Simulation summary

Q: What does DD-PBE0 on HSE06 geometries give for Pt on Zn's site in wurtzite ZnO (P63mc) (charge -1, spin 1/2, about Cs symmetry, nucleus: O with 3 Zn at 1.95 Å and 1 Pt at 2.29 Å, 2.29 Å from the atom with the most spin)?
A: The a_iso(¹⁷O) is -108 MHz, the anisotropic ¹⁷O hyperfine coupling constant b (A∥ = a + 2b) is -21.8 MHz, the quadrupolar coupling constant χ of oxygen-17 is -2.13 MHz and the net spin within the atom's Voronoi cell is 0.136 electrons.

Task: estimate the HSE result for Ru substituting for Ti (Ru_Ti) in rutile titanium dioxide (P42/mnm) (charge +2, spin 1, about C2 symmetry, nucleus: O with 1 Ru at 1.84 Å and 2 Ti at 2.12 to 2.13 Å, 1.84 Å from the atom with the most spin, mean of 2 alike).
Answer: a_iso(¹⁷O) -0.34 MHz, anisotropic ¹⁷O hyperfine coupling constant b (A∥ = a + 2b) -10.8 MHz, quadrupolar coupling constant χ of oxygen-17 -3.08 MHz, EFG asymmetry parameter η 0.49, net spin within the atom's Voronoi cell 0.037 electrons and spin-up minus spin-down p occupation in the atom's PAW sphere 0.021 electrons

Q: What does DD-PBE0 on HSE06 geometries give for the Li–Cl complex (Li_Ga–Cl_O) in beta-gallium(III) oxide (C2/m) (charge +1, spin 1, on the Ga site with 4 O at a mean 1.84 Å and the O site with 3 Ga at a mean 1.91 Å, about Cs symmetry, nucleus: O with 3 Ga at 1.86 to 2.04 Å, 2.4 Å from the atom with the most spin, mean of 2 alike)?
A: The a_iso(¹⁷O) is -22.3 MHz, the anisotropic ¹⁷O hyperfine coupling constant b (A∥ = a + 2b) is -14.9 MHz, the quadrupolar coupling constant χ of oxygen-17 is 2.54 MHz and the net spin within the atom's Voronoi cell is 0.170 electrons.

Task: estimate the r²SCAN on HSE06 geometries result for the vacancy–N complex (V_O–N_O) in zircon-type ZrSiO4 (charge +2, spin 1/2, about Cs symmetry, nucleus: O with 1 Si at 1.63 Å and 2 Zr at 2.15 to 2.29 Å, 2.89 Å from the atom with the most spin, mean of 2 alike) (remark: in a test radical the isotropic part was over 25% off the all-electron value).
Answer: a_iso(¹⁷O) -2.19 MHz and anisotropic ¹⁷O hyperfine coupling constant b (A∥ = a + 2b) -2.51 MHz

Q: What does PBEsol on HSE06 geometries give for the Zn–N complex (Zn_In–N_O) in c-indium(III) oxide (charge +1, spin 1/2, on the In site with 6 O at a mean 2.19 Å, about C1 symmetry, nucleus: O with 1 Zn at 2.02 Å and 3 In at 2.13 to 2.24 Å, 3.16 Å from the atom with the most spin)?
A: The a_iso(¹⁷O) is -11.3 MHz, the anisotropic ¹⁷O hyperfine coupling constant b (A∥ = a + 2b) is -4.24 MHz, the quadrupolar coupling constant χ of oxygen-17 is -1.90 MHz and the net spin within the atom's Voronoi cell is 0.027 electrons.

Task: estimate the DD-PBE0 on HSE06 geometries result for Ni substituting for Si (Ni_Si) in sinoite (disilicon dinitride oxide) (charge -1, spin 3/2, about C1 symmetry, nucleus: O with 1 Si at 1.59 Å and 1 Ni at 1.78 Å, 1.78 Å from the atom with the most spin).
Answer: a_iso(¹⁷O) -26.6 MHz, anisotropic ¹⁷O hyperfine coupling constant b (A∥ = a + 2b) -4.96 MHz, quadrupolar coupling constant χ of oxygen-17 -3.79 MHz and net spin within the atom's Voronoi cell 0.182 electrons

Q: What does HSE give for Re substituting for Ti (Re_Ti) in tetragonal STO (I4/mcm) (charge +2, spin 1/2, about C1 symmetry, nucleus: O with 1 Re at 1.95 Å, 1 Ti at 2.02 Å and 2 Sr at 2.72 to 2.74 Å, 1.95 Å from the atom with the most spin) (remark: some of the distortion may be the host's own)?
A: The a_iso(¹⁷O) is -2.84 MHz, the anisotropic ¹⁷O hyperfine coupling constant b (A∥ = a + 2b) is -11.0 MHz, the quadrupolar coupling constant χ of oxygen-17 is -3.04 MHz, the EFG asymmetry parameter η is 0.47, the net spin within the atom's Voronoi cell is 0.070 electrons and the atomic s spin population ρs (PAW sphere) is 0.001 electrons.

Q: What does PBEsol on HSE06 geometries give for Mg on Hf's site next to Ti on Hf's site in HfZrO4 (Pc) (polar orthorhombic phase, Hf and Zr in alternate (001) planes, charge -1, spin 1/2, about C1 symmetry, nucleus: O with 2 Zr at 2.04 to 2.15 Å and 1 Hf at 2.15 Å, 2.81 Å from the atom with the most spin) (remark: this charge is never the stable one)?
A: The a_iso(¹⁷O) is -3.67 MHz, the anisotropic ¹⁷O hyperfine coupling constant b (A∥ = a + 2b) is -5.10 MHz, the quadrupolar coupling constant χ of oxygen-17 is 1.92 MHz and the net spin within the atom's Voronoi cell is 0.030 electrons.

Q: What does PBEsol on HSE06 geometries give for the Sc–In complex (Sc_Hf–In_Hf) in monoclinic hafnia (charge -1, spin 1/2, about C1 symmetry, nucleus: O with 1 Hf at 2.10 Å, 1 Sc at 2.10 Å, 1 In at 2.40 Å and 1 O at 2.40 Å, with the most spin) (remark: a lower, rearranged state exists)?
A: The a_iso(¹⁷O) is -25.2 MHz, the anisotropic ¹⁷O hyperfine coupling constant b (A∥ = a + 2b) is -79.7 MHz, the quadrupolar coupling constant χ of oxygen-17 is -9.52 MHz and the net spin within the atom's Voronoi cell is 0.534 electrons.

Q: What does DD-PBE0 on HSE06 geometries give for Ga on Al's site next to N on O's site in θ-Al2O3 (C2/m) (charge 0, spin 1/2, on the Al site with 4 O at a mean 1.77 Å and the O site with 3 Al at a mean 1.79 Å, about C1 symmetry, nucleus: O with 3 Al at 1.75 to 1.88 Å, 2.85 Å from the atom with the most spin)?
A: The a_iso(¹⁷O) is -2.54 MHz, the anisotropic ¹⁷O hyperfine coupling constant b (A∥ = a + 2b) is -2.25 MHz, the quadrupolar coupling constant χ of oxygen-17 is 3.02 MHz and the net spin within the atom's Voronoi cell is 0.011 electrons.

Q: What does PBEsol on HSE06 geometries give for the vacancy–As complex (V_O–As_Ge) in rutile germania (P42/mnm) (charge 0, spin 1/2, about Cs symmetry, nucleus: O with 3 Ge at 1.86 to 1.96 Å, 1.96 Å from the atom with the most spin, mean of 2 alike) (remark: this charge is never the stable one)?
A: The a_iso(¹⁷O) is -79.6 MHz, the anisotropic ¹⁷O hyperfine coupling constant b (A∥ = a + 2b) is -7.24 MHz, the quadrupolar coupling constant χ of oxygen-17 is 7.65 MHz and the net spin within the atom's Voronoi cell is 0.056 electrons.

Q: What does DD-PBE0 on HSE06 geometries give for N on O's site next to a vacancy of O in cubic Y2O3 (Ia-3) (charge 0, spin 1/2, about C1 symmetry, nucleus: O with 4 Y at 2.18 to 2.35 Å, 6.21 Å from the atom with the most spin)?
A: The a_iso(¹⁷O) is -9.17 MHz, the anisotropic ¹⁷O hyperfine coupling constant b (A∥ = a + 2b) is -1.39 MHz, the quadrupolar coupling constant χ of oxygen-17 is -0.79 MHz and the net spin within the atom's Voronoi cell is 0.010 electrons.

Task: estimate the DD-PBE0 on HSE06 geometries result for the H–Si complex (H_i–Si_Zr) in monoclinic zirconium dioxide (charge 0, spin 1/2, about C1 symmetry, nucleus: O with 1 Si at 1.64 Å and 2 Zr at 2.16 to 2.17 Å, 1.64 Å from the atom with the most spin) (remark: this charge is never the stable one).
Answer: a_iso(¹⁷O) -13.7 MHz, anisotropic ¹⁷O hyperfine coupling constant b (A∥ = a + 2b) -6.26 MHz, quadrupolar coupling constant χ of oxygen-17 2.42 MHz and net spin within the atom's Voronoi cell 0.034 electrons

Task: estimate the HSE result for the H–N complex (H_i–N_O) in magnesium oxide (charge -1, spin 1/2, about Cs symmetry, nucleus: O with 1 H at 1.91 Å and 6 Mg at 2.02 to 2.26 Å, 1.91 Å from the atom with the most spin, mean of 2 alike) (remark: this charge is never the stable one).
Answer: a_iso(¹⁷O) -92.2 MHz, anisotropic ¹⁷O hyperfine coupling constant b (A∥ = a + 2b) -20.7 MHz, net spin within the atom's Voronoi cell 0.123 electrons, atomic s spin population ρs (PAW sphere) 0.011 electrons and spin-up minus spin-down p occupation in the atom's PAW sphere 0.102 electrons

Task: estimate the HSE result for the vacancy–F complex (V_Hf–F_O) in hafnium silicate (I41/amd) (charge 0, spin 1/2, about C1 symmetry, nucleus: O with 1 Si at 1.61 Å and 2 Hf at 2.13 to 2.27 Å, 2.73 Å from the atom with the most spin) (remark: this charge is never the stable one).
Answer: a_iso(¹⁷O) -1.65 MHz, anisotropic ¹⁷O hyperfine coupling constant b (A∥ = a + 2b) -4.66 MHz, net spin within the atom's Voronoi cell 0.023 electrons and spin-up minus spin-down p occupation in the atom's PAW sphere 0.022 electrons

Q: What does r²SCAN on HSE06 geometries give for the Ga–As complex (Ga_Si–As_Si) in α-quartz silica (charge +1, spin 1/2, about C1 symmetry, nucleus: O with 1 Si at 1.60 Å and 1 Ga at 1.75 Å, 3.01 Å from the atom with the most spin) (remark: HSE06, which gave the structure, may spread the hole too far; in a test radical the isotropic part was over 25% off the all-electron value)?
A: The a_iso(¹⁷O) is -3.29 MHz and the anisotropic ¹⁷O hyperfine coupling constant b (A∥ = a + 2b) is -8.54 MHz.